formula; symmetry; system; theory; remark; result
gas-phase reaction [ZnMe(OtBu)]2 → 2 ZnMe(OtBu); -; -; a collision-limit estimate on ωB97M-V//PBE0-D3(BJ); not checked against measurements; "upper limit of log10 k∞ (k∞ in s⁻¹) at 200 °C 1.8; upper limit of log10 k∞ (k∞ in s⁻¹) at 300 °C 4.9; upper limit of log10 k∞ (k∞ in s⁻¹) at 400 °C 7.1"
reaction Ti(N(CH3)2)2(NH2)Cl2* → Ti(N(CH3)2)2(HCl)(NH)Cl* on N/Ti-terminated TiN(100); -; -; RPBE//rev-vdW-DF2; only an estimate, as no saddle converged; activation energy from the adsorbed reactant 1.43 eV
threefold-coordinated Ga atom with one dangling bond and three N neighbours, near the interface between SiO2 and the polar faces of GaN; -; 0.7 Å into the GaN from interface 1, the Ga face, (0001), of GaN against SiO2, total charge 0, reaction: among the atoms of Ga• + HCl, a step that breaks O-H and forms Ga-Cl; r2SCAN+rVV10; "one path at one site in one model; the products have a lower arrangement; not checked against measurements"; reaction energy 0.88 eV
(3OH + H2O)/AlN(0001) with one adsorbate on each top-layer Al; -; "Hf atom (in Cl3Hf; bonded to 3 Cl, and to 3 O of the surface) of reacted HfCl4 (split into Cl3Hf (on O) and Cl (with no bond to the surface)), adsorbed at an areal density of 1.00/nm²"; r2SCAN on r2SCAN+rVV10 geometries; "the slab has an unscreened polarization field; the surface is metastable, as it has a lower form; other products may be lower"; "ground-state partial charge on Hf from Bader analysis 2.55 e; final-state Bader charge of Hf, including the core-hole charge 2.60 e; Bader electrons gained by the adsorbate upon core-hole creation (overestimates the charge transfer) 0.34"
gaseous SnMe3(CF3); -; name: trimethyl(trifluoromethyl)tin; ωB97M-V//ωB97X-D3(BJ); not checked against measurements; "ionisation energy (vertical) 10.31 eV; adiabatic ionization energy (AIE) 9.07 eV"
the reaction CH3CO* → CH3C* + O* on Al/Rh-terminated RhAl(110); -; -; harmonic transition-state theory on r2SCAN+rVV10//rev-vdW-DF2; the same calculation in rev-vdW-DF2 missed its lab check on barriers; "log10(k_f/s⁻¹) at 200 °C -0.2; log10(k_f/s⁻¹) at 300 °C 2.0; log10(k_f/s⁻¹) at 400 °C 3.5; common logarithm of the rate constant of the back reaction in s⁻¹ per site, at 300 °C and unit coverages 1.5"
Gd-substituted wurtzite Ga0.75Sc0.25N (16.7% cation-site substitution); -; zero stress, single Ga28Sc12Gd8N48 SQS, homogeneous polarization switching via the nonpolar h-BN-like phase; HSE06 on r2SCAN+rVV10 geometries; 4f levels left out; calculated electronic band gap (at the transition state) 2.32 eV
indium zinc oxide (amorphous, 5 In per 1 Zn); -; "In atom (bonded to 6 O; 2.88 Å from the defect) at interstitial H (charge -1; as a hydroxyl; nearest metals In at 2.7 Å, In at 2.8 Å, In at 2.8 Å, In at 2.8 Å and In at 2.9 Å)"; r2SCAN; "not checked against measurements; a learned potential made the glass; metals trap two of the electrons, and in HSE06 such forms are almost never as stable as charge +1; includes a lasting rearrangement of the glass; without the cell's charged background, about 0.2 eV higher per unit of positive charge; with the core hole its sign may differ"; "ΔE_B(In 1s, initial state) with respect to the pristine-film In average 0.06 eV; change in the atom's initial-state In 1s binding energy on introducing the defect 0.15 eV"
adatom-reconstructed clean Ge(111)-2×2; -; neutral As atom on Ge's site, 1.66 nm² simulation cell; r2SCAN+rVV10; this method missed its lab check; "segregation energy from the sixth atomic layer to an adatom's place (negative if favourable) -0.45 eV; segregation energy from the sixth atomic layer to the top atomic layer (a threefold site) (negative if favourable) -1.05 eV; segregation energy from the 6th to the 2nd atomic layer, negative if favorable -0.56 eV; segregation energy from the sixth atomic layer to the third atomic layer, negative if favourable -0.23 eV"
gaseous La(SiH3)Cl2; -; name: dichloro(silyl)lanthanum; r2SCAN-D4//ωB97X-D3(BJ); not checked against measurements; "ionisation energy (vertical) 8.24 eV; adiabatic ionization energy (AIE) 7.44 eV; vertical electron affinity (VEA) 1.45 eV; EA_adiab 1.62 eV; vertical detachment energy (VDE) of the anion 1.71 eV"
amorphous SiO2 with 4.1 OH per nm²; -; "(1-ethyl-1,4-cyclohexadiene)(ethylbenzene)ruthenium adsorbed on a full inhibitor layer of (dimethylamino)trimethylsilane (bound by SiMe3(NMe2) + H* → SiC3H9* + C2H7N; 2.8 per nm²), less one molecule per cell,, 1.45 nm² cell"; transition-state theory on ωB97M-V//r2SCAN+rVV10; "not checked against measurements; one patch of a glass that a learned potential made; the slab has a lower form; with estimated vibrations"; "Arrhenius desorption activation energy of the intact molecule at 250 °C 0.86 eV; log10[k_des,mol (s⁻¹)] at 150 °C 8.8; log10[k_des,mol (s⁻¹)] at 250 °C 10.8; log10[k_des,mol (s⁻¹)] at 350 °C 12.1"
the reaction 2 AlH3(N(CH3)3)(g) + MoI4(g) → Mo(s) + 2 AlHI2(g) + 2 N(CH3)3(g) + 2 H2(g); -; -; ωB97M(2) with measured sublimation enthalpies; the same calculation in ωB97M-V missed its lab check; reaction enthalpy ΔH at T = 298 K -2.42 eV
Ti-doped InGaZnO4 (R3m, 25% of Ga sites substituted, 3.1×10²¹ cm⁻³); -; periodically doped crystal, Ga and Zn segregated by layer, neutral dopants, cell held at the pristine r2SCAN size and shape, no spin-orbit interaction; LAK on r2SCAN geometries; "not checked against measurements; one dopant per cell can't show mixed charge states; dopant states pin the Fermi level, so the carrier count is an estimate"; number of free electrons donated by each dopant atom 0.61
rutile SnO2; P42/mnm; vacancy of O next to a vacancy of Sn, charge -1, spin 1/2, about C1 symmetry, nucleus: Sn with 6 O at 1.97 to 2.10 Å, 3.82 Å from the atom with the most spin; PBEsol on HSE06 geometries; -; integrated spin magnetization in the atom's Voronoi volume -0.001 electrons
wurtzite Al0.75Sc0.25N with Ga on 50% of the cation sites; -; stress-free, one quasi-random Ga24Sc12Al12N48 cell; r2SCAN+rVV10; -; "static dielectric constant in the c-plane, strain-clamped 9.93; low-frequency dielectric constant for E ∥ c, clamped cell 12.20"
O vacancy near the interface of HfO2/SiO2 on Si(001); -; 0.2 Å into the Si from interface 4, the lower (001) face of Si against SiO2, at a site bonded to 2 Si; HSE06; "one site in one model; this method missed its lab check"; U_eff (q = -1) -1.34 eV
Sc adatom on free-standing 1H-TaS2 monolayer with a Ta monovacancy; -; -; r2SCAN+rVV10 on rev-vdW-DF2 geometries; "this method missed its lab check; noisy, as this method makes the sheet falsely magnetic"; "E_b at the lowest-energy site, relative to the free atom (positive = bound) 10.59 eV; energy of the most strongly bound site measured from the adatom state on the pristine sheet -4.32 eV"
beta-Si3N4; -; pair made of a silicon-on-nitrogen antisite and a nitrogen vacancy, 3-fold Si-coordinated N site (mean distance 1.73 Å) and 3-fold Si-coordinated N site (mean distance 1.74 Å), total magnetic moment 0 μB for q = 0 and 1 μB for q = -1, metastable configuration for q = -1; r2SCAN; "one charge is never the lowest (negative U); this method missed its lab check"; "(0/-1) thermodynamic transition level above the valence band edge 3.08 eV; (0/-1) thermodynamic transition level below the conduction band edge 1.91 eV"
aqueous cleavage of the Si-N bond of Si(NH2)3-NH2 (a cluster model of silicon nitride) by HO2⁻ (keeping its O-O bond); -; associative pathway, 3 additional explicit waters, etchant concentration 1 mol/L; ωB97M-V/SMD//B3LYP-D4; "this method missed its lab check; the change with temperature is unreliable; ωB97M-V's Si-N barriers are far below those from measured etch rates"; "maximum Gibbs energy rise from the reactants or any minimum to a later transition state at 80 °C 60.0 kJ mol⁻¹; log10 of the Eyring rate constant per bond (s⁻¹) at 80 °C and 1 M etchant 4.0"
diamond cubic Si; Fd-3m; C on Si's site next to interstitial N, charge 0, spin 1/2, about C1 symmetry, nucleus: C with 4 Si at 1.91 to 2.01 Å, part of the defect, 1.91 Å from the atom with the most spin; PBEsol on HSE06 geometries; -; "¹³C Fermi contact term a 24.8 MHz; ¹³C anisotropic hyperfine parameter b (A∥ = a + 2b) 2.05 MHz; integrated spin magnetization in the atom's Voronoi volume 0.030 electrons"
imidazole adsorbed on bare Cu2O(111); -; molecular adsorbate, areal density 0.81 nm⁻²; rev-vdW-DF2//r2SCAN+rVV10; -; adsorption energy E_ads (negative = exothermic) -1.78 eV
reaction Ru(Me-amd)2(CO)* → Ru(Me-amd)(CO)* + Me-amd* on Al-terminated RuAl(100); -; Me-amd: N,N'-dimethylacetamidinate; optB88-vdW//rev-vdW-DF2; this method puts whole depositions too far uphill; ΔE_r (each adsorbed species calculated separately) -0.80 eV
rutile (TiO2); -; iron substitutional on titanium, charge -2, spin 2, about D2h symmetry, nucleus: Fe with 6 O at 2.04 to 2.10 Å, part of the defect and with the most spin; PBEsol on HSE06 geometries; "transition-metal guests' couplings missed their lab check; the orbital term is left out, and may be large"; "⁵⁷Fe isotropic HFC constant -18.6 MHz; anisotropic ⁵⁷Fe hyperfine coupling constant b (A∥ = a + 2b) 4.04 MHz"
interstitial H atom near the interface of Al2O3 with Al0.25Ga0.75N(0001); -; 5.0 Å into the amorphous Al2O3 from interface 1, the Ga face, (0001), of Al0.25Ga0.75N against Al2O3, bonded to 1 O at charge +1, bonded to 2 Al at charge -1, Fermi level at the VBM of Al0.25Ga0.75N, against H2 molecules; r2SCAN; "one site in one model; the H stays a proton, with its electrons on the stack's own atoms; not checked against measurements"; E^f (q = 0) 2.19 eV
zinc-blende Si0.5Ge0.5; -; pair made of a boron substitutional on germanium and a silicon vacancy, an ordered alloy, charge -1, spin 1, about C3v symmetry, nucleus: Ge with 4 Si at 2.40 to 2.42 Å, 4.09 Å from the atom with the most spin, mean of 6 alike; r2SCAN on HSE06 geometries; "the ground state is unsure; the isotropic part lacks core polarization"; "a_iso(⁷³Ge) -5.44 MHz; uniaxial part (A∥ − A_iso)/2 of the Ge-73 hyperfine tensor -0.95 MHz"
rutile TiO2 with 2 Y for Ti and 1 O vacancy in 8 formula units; -; lowest arrangement found, (001) film at +2% biaxial strain, space group Imm2, the ideal rutile cell's axes a ≤ b; LDA; the same calculation in PBEsol on the r2SCAN+rVV10 structure missed its lab check; "electronic dielectric constant along a 5.36; b-axis optical permittivity 5.36; high-frequency dielectric constant along c 5.98"
homogeneous gas-phase silylation step MoO2F2 + SiH4 → MoO2(SiH3)F + HF; -; -; CCSD(T)//ωB97X-D3(BJ); "not checked against measurements; its basis overbinds saddles with such heavy atoms, so the barrier is probably too low"; enthalpic barrier at 298 K from infinitely separated reactants along the singlet reaction path 161.1 kJ mol⁻¹
fluorine at the coincidence-lattice interface of molybdenum (110) with the tantalum-terminated (0001) face of WC-type TaN; -; Γ = 1/1.05 atoms/nm², 15:14 interface supercell, twisted by 0.4°, TaN lattice strained 1.4% and -0.7%; r2SCAN; "this method missed its lab check; an idealized interface, with no sites tried inside the TaN; the host has moments that may be an artifact"; "change in Griffith work of interfacial separation per solute atom (Rice-Wang, negative if embrittling), solute on the molybdenum fracture surface -3.38 eV; ΔW_sep per unit area, solute staying with the Mo slab on separation -0.51 J m-2"
Sn_In defect near the interface between amorphous HfO2 and the amorphous In3GaZn2O8 beneath it; -; 3.1 Å into the a-In3GaZn2O8 from interface 1; HISS; "one site in one model; shallow levels aren't counted"; equilibrium charge state over the entire bandgap of amorphous In3GaZn2O8 1 e
diamond-cubic Ge; -; gold diffusing interstitially, path: the lowest for long-range travel, charge +1; r2SCAN; "an unconfirmed saddle; this method missed its lab check"; "E_m(ΔV/V_0 = -1.5%, hydrostatic strain) 0.251 eV; E_m(ΔV/V_0 = +1.5%, hydrostatic strain) 0.288 eV; migration energy at -2% biaxial strain in the (001) plane for the most favorable orientation 0.223 eV; migration energy at +2% biaxial strain in the (001) plane for the most favorable orientation 0.285 eV; E_m under [110] uniaxial stress at -1% strain (most favourable orientation) 0.261 eV; E_m under [110] uniaxial stress at +1% strain (most favourable orientation) 0.275 eV"
Sc-doped polar orthorhombic (Pca2_1) ZrO2 with Sc on 6.25% of cation sites, compensating vacancies on 1.56% and uncompensated vacancies on 1.56% of the O sites; -; at zero stress, one Zr30Sc2O62 SQS realization, spatially uniform switching, roles of polar and spacer layers exchanged; r2SCAN; not checked against measurements; "ferroelectric switching barrier 34.3 meV per formula unit; ΔE(reversed − initial), same dopant site occupancy 9.4 meV per formula unit; c-axis spontaneous polarization, half the polarization change on switching 51.3 μC/cm²"
pair of neutral W and Pt atoms in vacuum; -; lowest state found, φ defined by V(r) = (Z_1Z_2e²/4πε_0r)φ(r); scalar-relativistic r2SCAN; "not checked against measurements; lacks spin-orbit coupling, which matters here"; "screening function at r = 1.8 Å 2.24e-05; screening function at r = 2 Å -7.27e-05; screening function at r = 2.2 Å -0.000107"